Simulation summary

1. Ni2Cu3Al3 (P-1): DFT (r2SCAN) DOS at EF 0.31 per eV per atom
2. Ti2TaZn (P4/mmm): DFT (r2SCAN) DOS at EF 0.71 per eV per atom
3. TmAu3Al7 (R-3c): DFT (r2SCAN) DOS at EF 0.18 per eV per atom
4. hexagonal Sr₃AuGa₃Ge₂ (P6̄2m): DFT (r2SCAN) DOS at EF 0.21 per eV per atom
5. rhombohedral SrLa₂Pd₉ (R3̄m): DFT (r2SCAN) DOS at EF 0.40 per eV per atom
6. monoclinic La₃Ag₂Sn₄ (C2/m): DFT (r2SCAN) DOS at EF 0.36 per eV per atom
7. tetragonal Co₃NiPt₄ (I4/mmm): DFT (r2SCAN) DOS at EF 0.77 per eV per atom
8. tetragonal V₄W₄Mo₃ (I4/mmm): DFT (r2SCAN) DOS at EF 0.54 per eV per atom